formula	symmetry	case	theory	remark	result
an O vacancy near the interface of amorphous Y2O3 on amorphous SiO2	-	1.7 Å into the amorphous Y2O3 from interface 1, at a site bonded to 4 Y	TASK	one site in one model; not converged with the cell's size; a lower structure may be missing; the same calculation in HSE06 missed its lab check	effective correlation energy U (charge +1) 0.10 eV
Sb_n (n = 2) on bare rutile-phase TiO$_{2}$(110)	-	lowest in energy among the flat-lying isomers	r2SCAN+rVV10	depends on the slab's thickness	shortest Sb-Sb distance within the cluster 2.61 Å; shortest distance to a surface O atom 2.07 Å; net Bader charge on the cluster 0.40 e; net Hirshfeld spin moment on the cluster 0.0 μB; adhesion energy against the free cluster frozen in this shape (positive if bound) 1.24 eV
amorphous In-Ga-O with In:Ga = 1:2	-	O atom (bonded to 2 In and 2 Ga at 1.93 to 2.25 Å), sample 4, generated by quenching, no defect introduced	r2SCAN meta-GGA	such values missed their lab check; a learned potential made the glass	quadrupole coupling C_Q of ¹⁷O -3.50 MHz; field-gradient asymmetry η 0.38
amorphous Ga-Zn-O with Ga:Zn = 1:2	-	Zn atom (bonded to 4 O; 3.43 Å from the defect) at an O vacancy holding one H (charge -1; as H on metal; the missing O was bonded to 1 Ga and 3 Zn; nearest metals Zn at 1.3 Å, Ga at 1.7 Å, Zn at 2.0 Å, Zn at 2.1 Å and Zn at 3.2 Å)	r2SCAN meta-GGA	such values missed their lab check; a learned potential made the glass; it may ionize in a larger cell; metals trap two of the electrons, and in HSE06 such forms are almost never as stable as charge +1	quadrupole coupling C_Q of ⁶⁷Zn 18.8 MHz; field-gradient asymmetry η 0.51
zincblende carborundum	-	Fe replacing Si, 3C polytype, charge +1, spin 1/2, about D2d symmetry, nucleus: Si with 4 C at 1.88 to 1.89 Å, 5.34 Å from the atom with the most spin, mean of 4 alike	r2SCAN on HSE06 geometries	the ground state is unsure; may be spin-contaminated	net spin on the atom (in its Voronoi cell) 0.000 electrons
tantalum(III) nitride	P-62m	cleavage on the (11-20) plane, in the ε modification	r2SCAN meta-GGA	this method missed its lab check; may depend on the slab's thickness; r2SCAN probably overstates the clean faces' magnetism; the clean faces are a reconstruction, which may need heat to form; leaves out plastic flow and lattice trapping	Griffith mode-I fracture toughness (lowest over the crack front's directions) 1.54 MPa m^0.5; Griffith mode-I fracture toughness (highest over the crack front's directions) 1.62 MPa m^0.5
HfSiO4 on Si(001)	-	Si dangling bond (backed by two Si and one O) (charge 0; spin moment 1 μB; 0.6 Å into the Si from the interface; nearest its centre are Si at 0.0 Å, O at 1.7 Å and Si at 2.3 Å) in a stack	PBEsol on HSE06 geometries	atoms' shifts narrowly missed their lab check; one small model of the interface	initial-state Si 2p binding-energy shift caused by the defect (one atom 3.7 Å from the defect's centre) 0.03 eV; initial-state O 1s binding-energy shift caused by the defect (one atom 3.8 Å from the defect's centre) -0.03 eV; initial-state Si 2p binding-energy shift caused by the defect (mean over 3 atoms 3.8 Å from the defect's centre) -0.01 eV; initial-state Si 2p binding-energy shift caused by the defect (one atom 3.9 Å from the defect's centre) -0.02 eV; initial-state O 1s binding-energy shift caused by the defect (one atom 3.9 Å from the defect's centre) -0.05 eV; initial-state Si 2p binding-energy shift caused by the defect (one atom 4.1 Å from the defect's centre) -0.06 eV
Li-Si co-doped h-BN-like AlN (8.33% Li, 16.7% Si of cation sites), constrained to be planar	-	no applied stress, one SQS realization with cell contents Al$_{36}$Si$_{8}$Li$_{4}$N$_{48}$	DFT-LDA	not checked against measurements	lattice constant a 3.263 Å; lattice constant c 4.054 Å
fluorinated wurtzite ZnO(10-10) (F coverage 11.9 nm⁻²)	-	F atom (in F6W; bonded to W, and to 2 Zn of the surface) of reacted WF6 (split into F5W (on O and Zn) and F (on Zn)), adsorbed at a surface density of 0.75 × 10¹⁴ per cm²	HSE06 ΔSCF on r2SCAN+rVV10 geometries	not checked against measurements; the surface is metastable, as it has a lower form; other products may be lower	core-level F 1s binding-energy shift (relative to F bonded to W in gaseous WF6) -1.25 eV
(-111) surface of monoclinic HfO$_{2}$, originally clean, then F-substituted (O replaced by 2 F, 10.7 per nm²)	-	recoil ejection of HfF2 from the surface, 10.88 eV recoil of HfF$_{2}$ as a whole along the outward surface normal, 4 Hf-F bonds to the surface, Hf 1.63 Å below the highest atom, 1.31 nm² cell, 0 K, single trajectory, departing fragment = kicked atoms plus any ligands still attached, minus any atoms that broke away	r2SCAN molecular dynamics	may be off, as the trajectory didn't conserve energy well	rise of the departing fragment (at 16.85 fs) 0.51 Å; rise of the departing fragment (at 34.72 fs) 1.01 Å; rise of the departing fragment (at 55.72 fs) 1.52 Å; rise of the departing fragment (at 82.72 fs) 2.05 Å; rise of the departing fragment (at 109.72 fs) 2.51 Å; rise of the departing fragment (at 147.46 fs) 3.03 Å
amorphous SiO2 with 4.1 OH per nm²	-	band of the scissor of CH2 bonded to C and N (2 modes per cell) at the reacting site after the step O-H* + SiMe3(NC4H8) → O-SiMe2(NC4H8)* + CH4, 1.5 nm² cell	rev-vdW-DF2	not checked against measurements; one small patch, and a learned potential made the glass; the product may have lower forms	infrared intensity (per cell, field normal to the surface) 0.8 km/mol
1.4×10²¹ cm⁻³ Be-doped InAlP$_{2}$ (P-4m2 host, In-site dopant fraction 12.5%)	-	ordered alloy phase, periodic dopants in the neutral charge state, undoped r2SCAN lattice vectors, spin-orbit effects omitted	TASK on r2SCAN geometries	not checked against measurements	Fermi level below the valence band edge (undoped host with as many holes in rigid bands) 0.307 eV; density of states at the Fermi level (undoped host with as many holes in rigid bands) 9e+21 per eV per cm³
aqueous-phase [CeF3(OH)(H2O)3]	-	pentagonal bipyramidal, singlet	B3LYP-D4/C-PCM with no outer waters	-	O-H bond length of the most positive H 0.971 Å; zero-point energy 227.5 kJ/mol; coordination number of Ce 7
cassiterite (tin(IV) oxide)	-	Ca replacing Sn, charge 0, spin 1, about C2v symmetry, nucleus: Sn with 6 O at 2.00 to 2.09 Å, 3.67 Å from the atom with the most spin, mean of 4 alike	HSE06 hybrid DFT	-	net spin on the atom (in its Voronoi cell) 0.000 electrons
F diffusion along the coincidence interface between Ir (111) and the Ta-terminated (0001) face of WC-type TaN	-	lattices matched 16:13 by surface cells, in-plane rotation 13.9°, TaN lattice strained to fit by 2.7% and 2.7%	DFT (PBEsol)	the same calculation in r2SCAN missed its lab check; an idealized interface; metastable, as the host can rebuild around the defect	segregation energy from its most stable site in bulk Ir (negative if bound) -4.11 eV
wurtzite GaN	P63mc	Sn on Ga's site next to Zn on Ga's site, charge 0, atom: N with 2 Ga at 1.93 Å, 1 Sn at 2.02 Å and 1 Zn at 2.04 Å, 2.0 Å from the defect	r2SCAN ΔSCF	such values missed their lab check	core-level N 1s binding-energy shift (relative to the perfect crystal) -0.07 eV; initial-state part of the N 1s shift (relative to the perfect crystal) 0.00 eV; final-state (screening) part of the N 1s shift (relative to the perfect crystal) -0.07 eV
the reactant complex of the gas-phase ligand exchange HfH2Cl2 + BH3 → HfH3Cl + BH2Cl	-	singlet	ωB97X-D3(BJ)	-	B-Cl distance (bond that the reaction forms) 3.91 Å; B-Cl Mayer bond order (bond that the reaction forms) 0.00
monolayer MoTe$_{2}$ with an adsorbed Ti_4 cluster	-	minimum-energy configuration found, non-reacted with the surface	DFT (PBEsol)	the same calculation in r2SCAN+rVV10 missed its lab check; rests on an intact structure that is metastable against reacting with the surface	binding energy per atom against isolated adatoms (positive if bound) 1.28 eV; energy to detach one atom as an isolated adatom 1.18 eV; energy per atom relative to the bulk metal 2.17 eV; binding energy per atom against free atoms (positive if bound) 3.65 eV; energy to split into adsorbed clusters of 2 and 2 atoms 2.85 eV
diffusion of P along the coincidence interface between Rh(111) and Ti-terminated TiN(111)	-	lattices matched 16:13 by surface cells, in-plane rotation 13.9°, TiN lattice strained to fit by -0.4% and -0.4%	r2SCAN meta-GGA	this method missed its lab check; an idealized interface; may depend on the cell's width	energy of the pair of substitutional P and a vacancy on Rh sites above the most stable state of P there 1.14 eV
hafnium zirconate	Pc	Sc replacing Hf adjacent to C replacing O, polar orthorhombic phase, Hf and Zr in alternate (001) planes, charge +1, on the O site with 2 Hf at 2.04 to 2.13 Å and 1 Zr at 2.17 Å, atom: Sc with 6 O at 2.10 to 2.18 Å and 1 C at 2.24 Å, part of the defect	r2SCAN meta-GGA	the ground state's spin is unsure	Bader charge of Sc (ground state) 2.02 e
initially clean Mo(110) with 14.3 N atoms added per nm²	-	recoil ejection of N from the surface, PKA: outermost N with 2 N–Mo bonds to the surface, direction: outward normal, cell: 0.84 nm², temperature: 0 K	r2SCAN+rVV10 on r2SCAN geometries	the same calculation in r2SCAN missed its lab check on differences between elements' cohesive energies	frozen-atom removal energy (to take neutral N far away with every atom frozen) 6.91 eV
reconstructed hydroxylated tetragonal SrTiO$_{3}$(001) with SrO termination, μ2-OH bridging two Sr plus lattice OH, after substitution of 5.0 OH/nm² by Cl	-	removal of one surface atom as SrCl2(g), surface area of 1.21 nm² per cell	r2SCAN+rVV10	not checked against measurements; a rebuilt layer, which a real surface needn't reach; an upper bound	removal energy (at the easiest site found, with any ligands taken from the surface) 3.95 eV
amorphous In-Zn oxide (In:Zn = 1:1)	-	O atom (bonded to 2 In and 2 Zn at 1.88 to 2.26 Å), defect-free, quenched sample 7	HSE06 on r2SCAN geometries	such values missed their lab check; a learned potential made the glass	quadrupole coupling C_Q of ¹⁷O 2.39 MHz
CaF2	Fm-3m	Au on Ca's site	G0W0@r2SCAN + r2SCAN relaxation energies	spin-orbit coupling matters here, and is left out; less sure for a partly filled d or f shell; an unsure finite-size correction; the host's gap may be too narrow; not converged with the cell's size; not checked against measurements	transition level above valence band (-1/-3) 8.36 eV